At the HSE06 level, rhombohedral Al₇As₄Sb₃ [R3] shows an electron band mass of 0.32 m_0.